Relaxed structures from a DFT study of Au on Ga's site at the perfect screw dislocation in GaAs (F-43m)

They can include metastable forms and reference structures, such as a clean host or a free molecule. Learned potentials proposed many of the starting structures, and made any amorphous part.

The defect in the dipole's cell (As288AuGa287), relaxed in r2SCAN:
576
Lattice="21.2493 -19.6576 2.0034 20.655 19.6576 -2.0062 0 0 16.0337" pbc="T T T"
Ga 30.106 10.243 -0.987
As 27.769 9.492 -0.776
Ga 13.838 6.89 -0.669
As 13.842 9.344 -0.737
As 25.462 6.193 -0.573
Ga 16.154 10.182 -0.591
Ga 23.123 10.264 -0.573
As 16.15 12.638 -0.553
Ga 25.428 13.562 -0.601
As 18.51 6.126 -0.501
Ga 20.82 6.968 -0.488
As 20.81 9.423 -0.529
As 23.113 12.72 -0.51
Ga 18.459 13.478 -0.471
Ga 18.54 3.674 -0.355
As 18.434 15.932 -0.322
Ga 20.735 16.786 -0.297
Ga 16.425 0.383 -0.042
Ga 40.725 0.403 0.026
As 20.661 19.235 -0.033
Ga 5.789 0.485 0.111
As 25.714 -3.645 0.416
Ga 14.12 -2.951 0.382
As 5.688 2.924 0.384
Ga 36.002 3.621 0.404
Ga 28.053 -2.853 0.545
As 33.688 2.765 0.555
Ga 8.004 3.696 0.622
As 11.851 -3.877 0.69
As 8.009 6.161 0.738
Ga 11.81 -6.291 0.766
As 30.4 -6.95 0.858
Ga 31.293 6.961 0.887
As 10.335 9.399 0.994
As 31.292 9.419 0.964
As 9.458 -6.961 1.11
Ga 10.329 6.938 1.07
Ga 32.699 -6.123 1.214
As 28.937 6.276 1.166
Ga 12.663 10.18 1.216
As 32.661 -3.63 1.329
As 12.727 2.785 1.334
Ga 28.907 3.855 1.273
Ga 26.612 10.288 1.281
As 15.017 6.092 1.38
Ga 24.3 7.002 1.445
As 17.323 9.381 1.429
As 24.294 9.458 1.415
As 26.613 12.748 1.356
Ga 14.973 13.46 1.435
Ga 7.039 -2.765 1.523
Ga 15.03 3.635 1.525
As 21.989 6.159 1.524
Ga 17.331 6.925 1.479
Ga 19.635 10.22 1.476
As 19.623 12.675 1.527
Ga 21.932 13.517 1.519
As 4.738 -3.636 1.58
Ga 35.006 -2.915 1.588
As 26.648 2.919 1.581
As 10.71 -0.566 1.66
As 19.71 2.853 1.685
Ga 22.013 3.704 1.669
As 21.897 15.969 1.677
As 34.849 -0.474 1.928
Ga 12.944 0.371 1.92
As 17.497 -0.451 2.028
As 24.365 -0.386 1.983
Ga 2.283 0.441 2.001
Ga 19.789 0.405 1.976
Ga 37.187 0.377 2.011
Ga 26.656 0.476 1.988
As 6.958 -0.331 2.093
As 20.007 -16.804 2.287
Ga 22.31 -15.952 2.304
As 22.197 -3.688 2.298
Ga 17.567 -2.901 2.279
As 22.283 -13.499 2.442
As 19.919 -6.985 2.444
As 15.266 -3.748 2.403
Ga 24.5 -2.832 2.351
As 37.16 2.819 2.376
Ga 4.534 3.731 2.406
Ga 17.631 -12.737 2.482
Ga 24.595 -12.663 2.518
As 17.62 -10.279 2.537
Ga 19.933 -9.441 2.491
Ga 15.278 -6.201 2.536
Ga 22.229 -6.144 2.453
As 15.315 -13.572 2.575
As 24.591 -10.207 2.552
As 26.908 -6.91 2.626
Ga 10.609 -2.911 2.611
Ga 12.967 -9.469 2.749
Ga 26.905 -9.364 2.688
As 29.281 -3.631 2.676
As 9.176 3.013 2.724
Ga 32.534 3.673 2.703
As 12.967 -7.021 2.767
Ga 29.243 -6.099 2.808
As 32.505 6.133 2.812
Ga 30.111 10.249 3.026
Ga 9.075 0.609 3.068
As 30.211 3.094 3.115
As 11.523 6.107 3.142
As 33.912 -7.025 3.206
Ga 8.287 -6.096 3.181
Ga 11.524 3.641 3.234
Ga 13.84 6.919 3.34
Ga 27.786 7.008 3.251
As 13.83 9.38 3.272
As 27.782 9.465 3.252
As 8.312 -3.627 3.358
Ga 31.572 -2.813 3.432
As 25.468 6.19 3.44
Ga 16.149 10.193 3.415
Ga 23.118 10.256 3.436
Ga 25.423 13.553 3.401
As 18.502 6.115 3.506
Ga 20.814 6.959 3.52
As 20.805 9.415 3.477
As 16.14 12.65 3.45
As 23.11 12.711 3.495
Ga 18.452 13.488 3.537
As 36.206 -3.743 3.573
Ga 3.542 -2.831 3.643
Au 29.607 0.835 3.632
As 16.217 2.812 3.589
Ga 25.481 3.735 3.586
Ga 38.51 -2.9 3.696
As 23.18 2.886 3.692
Ga 18.528 3.659 3.653
As 18.422 15.943 3.684
Ga 20.724 16.793 3.714
As 38.448 -0.449 3.943
As 27.649 -0.533 4.009
As 3.387 -0.392 3.986
As 20.955 -0.423 4.001
Ga 16.26 0.373 3.972
Ga 23.235 0.434 3.969
Ga 40.742 0.404 3.995
As 20.638 19.242 3.986
As 13.933 -0.481 4.071
Ga 33.817 0.335 4.098
Ga 5.654 0.441 4.073
As 23.48 -16.77 4.284
Ga 18.819 -16.001 4.321
As 18.733 -3.723 4.297
Ga 21.032 -2.872 4.272
Ga 18.76 -6.176 4.443
As 25.64 -3.709 4.422
Ga 14.075 -2.925 4.389
As 5.71 2.908 4.394
Ga 35.978 3.633 4.448
As 18.795 -13.546 4.468
As 25.761 -13.475 4.53
Ga 21.106 -12.706 4.455
As 21.092 -10.252 4.499
Ga 23.404 -9.422 4.539
As 16.452 -7.012 4.526
As 23.381 -6.973 4.485
Ga 27.945 -2.9 4.527
As 31.567 -0.507 4.479
Ga 14.162 -12.735 4.628
Ga 16.463 -9.464 4.559
Ga 25.69 -6.149 4.586
As 33.68 2.778 4.619
Ga 28.074 -12.657 4.704
As 14.154 -10.29 4.703
As 28.075 -10.206 4.715
As 11.741 -3.66 4.676
Ga 7.998 3.832 4.683
Ga 11.756 -6.144 4.768
As 7.987 6.253 4.762
Ga 30.401 -9.429 4.948
As 30.412 -6.976 4.872
Ga 31.282 6.933 4.883
As 10.339 9.407 5.005
As 31.286 9.397 4.97
As 9.449 -6.945 5.127
Ga 10.334 6.951 5.077
Ga 32.763 -6.298 5.214
Ga 28.989 3.663 5.25
As 28.96 6.146 5.209
As 32.808 -3.887 5.3
Ga 12.667 10.175 5.262
Ga 26.602 10.29 5.282
As 12.72 2.735 5.372
As 15.011 6.074 5.383
As 17.32 9.377 5.432
As 24.289 9.451 5.423
As 26.597 12.742 5.365
Ga 7.058 -2.808 5.497
Ga 15.027 3.61 5.54
As 21.985 6.157 5.531
Ga 17.325 6.918 5.486
Ga 24.296 6.995 5.452
Ga 19.634 10.22 5.48
As 19.626 12.677 5.529
Ga 14.982 13.444 5.459
Ga 21.938 13.522 5.523
As 4.744 -3.652 5.58
Ga 35.07 -2.948 5.607
As 26.657 2.893 5.577
Ga 9.039 0.555 5.673
As 19.706 2.852 5.691
Ga 22.009 3.702 5.673
As 21.909 15.978 5.677
As 35.148 -0.499 5.938
Ga 26.618 0.443 5.924
As 17.494 -0.459 5.975
As 6.831 -0.388 6.024
As 24.341 -0.399 6.04
Ga 2.277 0.441 6.044
Ga 19.776 0.403 5.952
Ga 37.384 0.381 6.019
Ga 12.849 0.33 6.135
As 20.004 -16.807 6.288
Ga 22.307 -15.96 6.306
As 22.187 -3.694 6.318
Ga 17.556 -2.907 6.273
As 22.283 -13.507 6.448
As 15.257 -3.759 6.385
Ga 24.488 -2.841 6.364
As 37.2 2.816 6.377
Ga 4.531 3.728 6.388
Ga 17.627 -12.734 6.498
Ga 24.595 -12.669 6.529
Ga 19.931 -9.441 6.505
As 19.915 -6.986 6.46
Ga 15.273 -6.212 6.532
Ga 22.225 -6.148 6.467
As 15.315 -13.565 6.599
As 17.619 -10.277 6.553
As 24.583 -10.217 6.56
As 26.893 -6.948 6.625
As 29.226 -3.697 6.641
Ga 12.958 -9.479 6.724
Ga 26.903 -9.4 6.694
As 12.955 -7.025 6.715
As 9.171 2.868 6.656
Ga 32.434 3.628 6.744
Ga 29.218 -6.144 6.811
Ga 10.607 -3.014 6.824
As 32.458 6.097 6.829
As 31.715 -0.66 7.004
Ga 30.103 10.234 7.028
As 10.694 -0.589 7.083
As 11.508 6.099 7.146
Ga 8.265 -6.106 7.2
Ga 31.575 -3.072 7.211
Ga 11.479 3.638 7.21
Ga 27.772 7.015 7.216
As 27.773 9.464 7.243
As 33.918 -7.034 7.279
As 30.125 2.842 7.272
Ga 13.84 6.885 7.348
As 13.844 9.338 7.282
As 8.269 -3.649 7.397
As 25.465 6.176 7.441
Ga 16.155 10.177 7.426
Ga 23.12 10.264 7.441
Ga 25.425 13.564 7.412
As 18.508 6.126 7.515
Ga 20.818 6.967 7.526
As 20.807 9.423 7.486
As 16.154 12.632 7.463
As 23.111 12.721 7.505
Ga 18.462 13.477 7.546
As 36.222 -3.762 7.611
Ga 3.557 -2.821 7.644
As 16.239 2.818 7.606
Ga 25.49 3.716 7.578
Ga 38.518 -2.906 7.722
As 23.175 2.886 7.697
Ga 18.537 3.673 7.661
As 18.441 15.931 7.695
Ga 20.739 16.787 7.72
Ga 33.838 0.309 7.888
As 38.468 -0.458 8.012
As 3.484 -0.379 7.999
As 20.895 -0.423 8.017
As 27.778 -0.404 7.984
Ga 16.425 0.382 7.976
Ga 23.176 0.437 7.984
Ga 40.744 0.405 8.037
As 20.667 19.236 7.985
As 14.184 -0.503 8.059
Ga 5.788 0.484 8.127
As 23.474 -16.767 8.294
Ga 18.84 -15.986 8.331
As 18.71 -3.723 8.306
Ga 21.009 -2.872 8.28
Ga 30.004 0.53 8.285
As 25.688 -3.666 8.423
Ga 14.119 -2.953 8.4
As 5.689 2.923 8.401
Ga 35.982 3.612 8.433
As 18.81 -13.534 8.475
As 25.763 -13.475 8.542
Ga 21.118 -12.695 8.461
As 21.105 -10.242 8.507
Ga 23.418 -9.405 8.549
As 16.432 -7.015 8.538
As 23.404 -6.952 8.493
Ga 18.743 -6.178 8.452
Ga 28.001 -2.818 8.512
Ga 14.127 -12.748 8.639
Ga 16.442 -9.472 8.57
Ga 25.719 -6.119 8.585
As 33.678 2.732 8.592
Ga 8.004 3.693 8.639
As 14.121 -10.284 8.712
As 28.076 -10.191 8.743
As 11.85 -3.88 8.708
Ga 28.071 -12.638 8.75
Ga 11.808 -6.295 8.784
As 8.01 6.158 8.757
As 30.408 -6.966 8.881
Ga 31.285 6.957 8.892
Ga 30.41 -9.426 8.964
As 10.337 9.392 9.015
As 31.289 9.415 8.982
As 9.457 -6.968 9.127
Ga 10.33 6.933 9.09
Ga 32.723 -6.185 9.238
Ga 28.957 3.821 9.244
As 28.94 6.248 9.197
Ga 12.67 10.16 9.243
As 32.719 -3.711 9.336
Ga 26.609 10.291 9.284
As 12.726 2.785 9.352
As 15.017 6.091 9.399
Ga 24.299 6.999 9.45
As 17.323 9.379 9.448
As 24.293 9.456 9.427
As 26.612 12.75 9.367
Ga 7.038 -2.765 9.539
Ga 15.029 3.634 9.544
As 21.986 6.16 9.539
Ga 17.331 6.924 9.496
Ga 19.635 10.219 9.492
As 19.623 12.674 9.545
Ga 14.984 13.442 9.457
Ga 21.932 13.517 9.536
As 4.736 -3.635 9.595
Ga 35.044 -2.94 9.609
As 26.667 2.904 9.582
As 10.71 -0.566 9.675
As 19.707 2.854 9.703
Ga 22.01 3.705 9.679
As 21.897 15.97 9.697
As 34.945 -0.49 9.924
Ga 12.943 0.37 9.936
Ga 26.618 0.437 9.934
As 24.344 -0.395 10.017
Ga 2.287 0.442 10.018
Ga 19.774 0.407 10.007
Ga 37.256 0.376 10.02
As 17.487 -0.452 10.053
As 6.956 -0.331 10.111
As 20.015 -16.803 10.3
Ga 22.315 -15.949 10.32
As 22.19 -3.691 10.316
Ga 17.564 -2.903 10.3
As 15.264 -3.75 10.423
Ga 24.49 -2.836 10.357
As 37.184 2.818 10.383
Ga 4.537 3.733 10.423
As 22.286 -13.496 10.459
Ga 17.626 -12.74 10.501
Ga 24.597 -12.661 10.536
Ga 19.931 -9.442 10.509
As 19.918 -6.987 10.462
Ga 22.228 -6.144 10.47
As 15.311 -13.581 10.593
As 17.618 -10.282 10.555
As 24.593 -10.203 10.569
As 26.909 -6.908 10.635
Ga 15.275 -6.204 10.555
Ga 10.609 -2.911 10.626
Ga 26.906 -9.364 10.705
As 29.265 -3.633 10.651
As 9.176 3.012 10.742
Ga 32.483 3.65 10.71
Ga 12.963 -9.474 10.766
As 12.965 -7.025 10.785
Ga 29.24 -6.104 10.819
As 32.48 6.113 10.825
Ga 30.029 0.613 10.872
Ga 30.11 10.256 11.036
Ga 9.074 0.608 11.085
As 33.925 -7.049 11.239
Ga 8.286 -6.096 11.194
As 30.132 3.022 11.213
As 11.524 6.105 11.162
Ga 27.769 7.036 11.239
Ga 11.524 3.638 11.253
As 13.833 9.375 11.299
As 27.777 9.485 11.259
As 8.312 -3.626 11.373
Ga 31.573 -2.948 11.372
As 25.464 6.195 11.449
Ga 13.842 6.914 11.363
Ga 16.152 10.189 11.436
Ga 23.119 10.256 11.449
Ga 25.423 13.556 11.413
As 18.502 6.116 11.524
Ga 20.813 6.961 11.534
As 20.806 9.417 11.494
As 16.144 12.645 11.476
As 23.111 12.711 11.511
As 36.225 -3.76 11.598
As 16.216 2.812 11.607
Ga 25.482 3.739 11.56
Ga 18.454 13.484 11.558
Ga 38.525 -2.907 11.718
Ga 3.542 -2.829 11.661
As 23.181 2.894 11.704
Ga 18.526 3.661 11.67
As 18.423 15.94 11.71
Ga 20.725 16.793 11.736
As 27.93 -0.325 11.931
As 38.468 -0.454 11.97
As 3.386 -0.391 12.006
As 20.959 -0.419 12.027
Ga 16.253 0.375 11.993
Ga 23.237 0.446 11.993
Ga 33.95 0.373 12.044
Ga 40.758 0.405 12.019
As 20.637 19.241 12.015
As 13.928 -0.481 12.09
Ga 5.653 0.442 12.091
As 31.715 -0.574 12.231
As 23.485 -16.767 12.3
Ga 18.837 -15.993 12.334
As 18.737 -3.723 12.317
Ga 21.037 -2.869 12.293
As 25.691 -3.638 12.423
Ga 14.074 -2.924 12.407
As 5.71 2.909 12.411
Ga 36.012 3.645 12.447
As 18.805 -13.537 12.483
As 25.763 -13.472 12.547
Ga 21.117 -12.693 12.471
As 21.106 -10.236 12.515
As 16.452 -7.017 12.544
As 23.41 -6.939 12.5
Ga 18.76 -6.176 12.461
Ga 27.992 -2.766 12.484
Ga 14.15 -12.755 12.641
Ga 16.458 -9.471 12.576
Ga 23.42 -9.397 12.556
Ga 25.727 -6.099 12.594
As 33.707 2.792 12.599
Ga 28.076 -12.655 12.721
As 14.146 -10.304 12.719
As 28.076 -10.202 12.732
As 11.741 -3.658 12.693
Ga 7.998 3.833 12.7
Ga 11.756 -6.142 12.784
As 7.988 6.255 12.779
As 30.411 -6.972 12.886
Ga 31.29 6.959 12.89
Ga 30.403 -9.428 12.965
As 10.339 9.411 13.022
As 31.289 9.416 12.984
As 9.448 -6.94 13.143
Ga 10.334 6.953 13.094
Ga 32.762 -6.304 13.231
Ga 28.922 3.792 13.243
As 28.95 6.232 13.207
As 32.8 -3.884 13.313
Ga 12.663 10.187 13.282
Ga 26.597 10.302 13.294
As 12.72 2.736 13.391
As 15.013 6.073 13.404
As 24.289 9.454 13.438
As 26.596 12.751 13.38
Ga 7.059 -2.807 13.513
As 21.983 6.161 13.546
Ga 17.327 6.918 13.505
Ga 24.293 6.998 13.463
As 17.323 9.377 13.453
Ga 19.637 10.219 13.499
As 19.628 12.676 13.549
Ga 14.976 13.449 13.478
Ga 21.94 13.521 13.541
As 4.744 -3.65 13.595
Ga 35.074 -2.961 13.616
As 26.641 2.943 13.59
Ga 15.028 3.61 13.56
Ga 9.039 0.556 13.69
As 19.708 2.854 13.706
Ga 22.009 3.709 13.685
As 21.91 15.976 13.697
As 35.143 -0.504 13.949
Ga 26.714 0.5 13.883
As 17.494 -0.457 13.992
As 6.831 -0.387 14.041
As 24.427 -0.378 14.024
Ga 19.775 0.405 13.971
Ga 37.391 0.38 14.037
Ga 2.277 0.441 14.066
Ga 12.846 0.331 14.153
As 20.015 -16.805 14.303
Ga 22.315 -15.956 14.322
As 22.215 -3.675 14.334
Ga 17.558 -2.904 14.291
As 15.26 -3.756 14.402
Ga 24.524 -2.824 14.38
As 37.21 2.818 14.385
Ga 4.531 3.73 14.405
As 22.289 -13.501 14.465
Ga 17.638 -12.725 14.511
Ga 24.599 -12.661 14.545
Ga 19.94 -9.431 14.52
As 19.929 -6.975 14.476
Ga 15.276 -6.209 14.548
Ga 22.242 -6.132 14.483
As 15.324 -13.557 14.611
As 17.626 -10.269 14.568
As 24.589 -10.206 14.576
As 26.897 -6.929 14.64
As 29.21 -3.662 14.632
Ga 12.962 -9.472 14.738
Ga 26.907 -9.387 14.708
As 12.958 -7.019 14.73
As 9.171 2.869 14.673
Ga 32.51 3.669 14.709
Ga 29.22 -6.124 14.819
Ga 10.607 -3.011 14.84
As 31.699 -0.603 14.776
As 32.468 6.127 14.836
As 10.693 -0.587 15.102
Ga 8.265 -6.102 15.216
Ga 31.537 -3.033 15.192
As 30.127 3.055 15.231
Ga 11.479 3.64 15.227
As 11.508 6.101 15.163
Ga 27.758 7.053 15.238
As 33.906 -7.016 15.305
As 8.269 -3.647 15.414
Ga 29.801 0.704 15.462
As 36.205 -3.755 15.635
As 16.241 2.818 15.623
Ga 25.475 3.738 15.61
Ga 38.506 -2.905 15.742
Ga 3.559 -2.823 15.662
As 23.172 2.892 15.709
Ga 33.831 0.365 15.874
As 38.441 -0.458 16.045
As 3.486 -0.38 16.019
As 20.926 -0.417 16.015
As 27.784 -0.405 16.041
Ga 23.218 0.444 15.984
As 14.184 -0.501 16.075
As 23.474 -16.766 16.314
Ga 18.851 -15.983 16.343
As 18.721 -3.716 16.32
Ga 21.023 -2.865 16.295
As 18.814 -13.531 16.49
Ga 21.123 -12.691 16.477
As 21.111 -10.236 16.523
As 23.415 -6.941 16.511
Ga 18.75 -6.171 16.467
As 25.764 -13.473 16.558
Ga 16.449 -9.464 16.585
Ga 23.424 -9.398 16.567
As 16.439 -7.008 16.552
Ga 25.732 -6.106 16.609
Ga 14.142 -12.732 16.653
As 14.127 -10.272 16.726
Ga 28.072 -12.633 16.765
As 28.076 -10.184 16.757
Ga 30.409 -9.415 16.977
